Calculated properties

Within PBEsol, SrTeF₆ (Fm3̄m) is found to have a direction-averaged hole mass mh (harmonic mean) of 1.119 m_e, a G_Hill of 17.28 GPa, an E_Hill of 46.34 GPa, an elastic stiffness coefficient c11 of 127.6 GPa and an elastic stiffness coefficient c12 of 8.91 GPa.

ordered CsCuClI₀.₅Br₀.₅ (Amm2) was studied in BEEF-vdW (remark: doubtful), where its direction-averaged hole mass mh (harmonic mean) equals 2.537 m_e.

Within PBEsol, B4PAsSb2 (R3m) is found to have a direction-averaged hole mass mh (harmonic mean) of 0.243 m_e, a G_Hill of 104.5 GPa, an E_Hill of 244.6 GPa, an elastic stiffness coefficient c11 of 269.7 GPa and an elastic stiffness coefficient c12 of 53.30 GPa.

CsPdBr3 (C2/m) was studied in MVS, where its direction-averaged hole mass mh (harmonic mean) equals 2.369 m_e.

Within LDA (VWN), RbBrF₂ (R3̄m) is found to have a direction-averaged hole mass mh (harmonic mean) of 2.686 m_e.

Cs₄Au₂HCl (P2/m) was studied in HISS, where its direction-averaged hole mass mh (harmonic mean) equals 0.722 m_e, its G_Hill equals 5.10 GPa, its E_Hill equals 13.01 GPa, its νH equals 0.276, its vL (polycrystal) equals 1.909 km/s and its speed of sound (shear waves, polycrystal) equals 1.061 km/s.

TaIrSi (F-43m) was studied in PBEsol, where its direction-averaged hole mass mh (harmonic mean) equals 0.685 m_e, its G_Hill equals 90.11 GPa, its E_Hill equals 239.1 GPa, its elastic stiffness coefficient c11 equals 317.9 GPa and its elastic stiffness coefficient c12 equals 186.0 GPa.

Within MVS, ZnHfN₂ (I4₁/amd) is found to have a direction-averaged hole mass mh (harmonic mean) of 0.583 m_e.

LiAlTe₂O₈ (C2/m) was studied in MS-PBEl (remark: doubtful), where its direction-averaged hole mass mh (harmonic mean) equals 3.340 m_e.

Within PBEsol, AlPOSe₃ (P1) (remark: doubtful) is found to have a direction-averaged hole mass mh (harmonic mean) of 1.072 m_e.

Within PBEsol, ordered RbTa₀.₅Nb₀.₅O₃ (Amm2) (remark: doubtful) is found to have a direction-averaged hole mass mh (harmonic mean) of 1.463 m_e.

SnCO2Cl (C2/m) was studied in LMBJ, where its direction-averaged hole mass mh (harmonic mean) equals 1.208 m_e.